Simulation summary

We ran r2SCAN+rVV10 on B2 IK and found that its n-type DOS effective mass is 0.30 m0, its effective density of states for electrons at T = 300 K is 4.1e+18 cm^-3, its spacing of the two lowest CBs is 0.98 eV, its hole mass is 0.85 m0, its valence-band density-of-states effective mass is 2.8 m0 and its effective density of states at the valence band edge at 300 K is 1.2e+20 cm^-3.

We ran r²SCAN on orthorhombic Fe2PSn in Pmmn and found that its DOS at EF with SOC is 0.48 per eV per atom.

When triclinic Mn2NiO6Sn in P1 is calculated with r2SCAN+U, the average volume per atom is 10.7 A^3/atom.

We ran r²SCAN on tetragonal SiZr3 in I4/mmm and found that its position of the reflectivity dip is 450 nm and its reflectance at the local minimum of the reflection spectrum is 48 %.

When orthorhombic Mg2NiZn in Imm2 is calculated with r²SCAN, the average volume per atom is 15.6 A^3/atom.

When Na2PuSnCl8 in P2/m is calculated with r2SCAN+rVV10 shifted to the HSE06 gap, the refractive index extrapolated to infinite wavelength is 4.18, the ε∞ is 17.5, the refractive index at a wavelength of 589 nm is 1.95, the optical anisotropy Δn in the long-wavelength limit is 3.999, the birefringence Δn at 589 nm is 0.132 and the photon energy hν at the 1 per micron onset of direct absorption is 0.17 eV.

When monoclinic CaPt2Sb2 in P21/m is calculated with r²SCAN, the rigidity modulus is 18.3 GPa, the Young's modulus (Y) is 51.6 GPa, the Poisson ratio (ν) is 0.41, the calculated density is 9.84 g cm⁻³, the K is 96.3 GPa and the universal anisotropy factor AU is 0.93.

We ran r2SCAN+U on orthorhombic BaFeKO3 in Cmce and found that its bulk modulus B is 58 GPa.